[r2SCAN+rVV10] NaBBr3 (space group P2_1/c): E_hull = 44 meV per atom, cohesive energy (E_coh) = 3.37 eV atom⁻¹, calculated density = 3.75 g/cc